formula & space group & theory & result \\
\hline
barium hafnium sulfide & P4/mbm & r2SCAN shifted to the HSE06 gap & RI (long-wavelength limit) 2.71; ε$_{inf}$ 7.34; n at 589 nm 3.23; Δn (long-wavelength limit) 0.000; birefringence Δn at 589 nm 0.059; E$_{onset}$ (direct absorption, α = 1/μm) 2.00 eV \\
RbLuMnTe$_{3}$ & Cmcm & r2SCAN+rVV10 & modulus of the lutetium nuclear quadrupole coupling e²Qq/h 619 MHz; highest-frequency Lu NQR line 133 MHz; electric field gradient (EFG) V$_{zz}$ at manganese nuclei -2.25 ×10²¹ V/m²; electric field gradient asymmetry η at the manganese nucleus 0.41; modulus of the manganese nuclear quadrupole coupling e²Qq/h 17.9 MHz; highest-frequency Mn NQR line 5.22 MHz \\
SrMg$_{4}$Cu$_{2}$ & P4$_{2}$/mnm & DFT-r2SCAN & reflectance at 450 nm 75 %; reflectance at 550 nm 80 %; reflectance at 633 nm 77 %; reflectance at 650 nm 77 % \\
CsGd$_{2}$CuTeS$_{3}$ & Cmcm & r2SCAN+rVV10 & electric field gradient (EFG) V$_{zz}$ at cesium nuclei 6.18 ×10²¹ V/m²; electric field gradient asymmetry η at the cesium nucleus 0.02; modulus of the cesium nuclear quadrupole coupling e²Qq/h 0.513 MHz; highest-frequency Cs NQR line 0.110 MHz; electric field gradient (EFG) V$_{zz}$ at gadolinium nuclei 5.29 ×10²¹ V/m²; electric field gradient asymmetry η at the gadolinium nucleus 0.71 \\
ZrTaRh$_{2}$ & Amm2 & DFT-r2SCAN & shortest Zr–Rh distance 2.64 Å; shortest Ta–Rh distance 2.70 Å \\
Fe2Se3S & Pm & DFT-r2SCAN & modulus of rigidity 107 GPa; E 252 GPa; Poisson's ratio 0.18; ρ 6.70 g/cc; bulk modulus 131 GPa; A$_{U}$ 0.21 \\
KNa$_{2}$LaBr$_{6}$ & R3 & r2SCAN+rVV10 & electric field gradient (EFG) V$_{zz}$ at potassium nuclei 0.73 ×10²¹ V/m²; electric field gradient asymmetry η at the potassium nucleus 0.00; modulus of the potassium nuclear quadrupole coupling e²Qq/h 1.07 MHz; highest-frequency K NQR line 0.533 MHz; electric field gradient (EFG) V$_{zz}$ at lanthanum nuclei 1.16 ×10²¹ V/m²; electric field gradient asymmetry η at the lanthanum nucleus 0.00 \\
Rb$_{2}$HgPuCl$_{6}$ & P$\bar{1}$ & r2SCAN+rVV10 shifted to the HSE06 gap & refractive index (589 nm, 46° from c) 1.52; n$_{b}$(589 nm) 1.65; index of refraction at 589 nm along a principal axis tilted 42° from a 1.78 \\
Ti4GaC2Sb & P-6m2 & DFT-r2SCAN & incompressibility 147 GPa \\
Sr$_{2}$Au$_{4}$Zn$_{3}$Ge & P$\bar{4}$m2 & DFT-r2SCAN & shortest Au–Zn distance 2.55 Å; shortest Au–Ge distance 2.62 Å; shortest Sr–Au distance 3.41 Å \\
CsCdCo$_{2}$Br$_{8}$ & R$\bar{3}$ & DFT-r2SCAN & asymptotic Curie temperature 34 K \\
SrCaAu$_{2}$P$_{2}$ & P$\bar{3}$m1 & DFT-r2SCAN & mean Sr Bader volume 18.2 Å^3; mean Ca Bader volume 13.3 Å^3; mean Au Bader volume 25.9 Å^3; mean P Bader volume 24.1 Å^3 \\
BaCu(SeO$_{4}$)$_{2}$ & P$\bar{1}$ & DFT-r2SCAN & stiffness matrix element C$_{44}$ 25.2 GPa; stiffness matrix element C$_{55}$ 33.4 GPa; stiffness matrix element C$_{66}$ 34.2 GPa; stiffness matrix element C$_{14}$ -14.1 GPa; stiffness matrix element C$_{15}$ -5.9 GPa; stiffness matrix element C$_{16}$ 6.1 GPa \\
Pu$_{4}$ZrO$_{10}$ & R$\bar{3}$m & DFT-r2SCAN & net magnetic moment μ 0.00 μB/atom \\
MgCoCl$_{4}$·8H$_{2}$O & P$\bar{1}$ & DFT-HSE06 & calculated E$_{g}$^dir 4.87 eV \\
La$_{2}$YRh & Pnma & DFT-r2SCAN & mean La Bader volume 31.1 Å^3; mean Y Bader volume 25.5 Å^3; mean Rh Bader volume 33.5 Å^3 \\